| formula | symmetry | case | functional | result |
|---|---|---|---|---|
| TaS2 | - | 2D sheet | r²SCAN | lattice parameter a 3.384 Å; thickness d from the bottommost to the topmost atom 3.025 Å |
| Pd4Au5 | Immm, #71 | - | r²SCAN | lattice parameter a 2.875 Å; lattice parameter b 8.571 Å; unit-cell edge length c 11.92 Å; ρ_calc 15.95 g cm⁻³; average nearest-neighbor distance 2.806 Å; smallest interatomic separation 2.793 Å |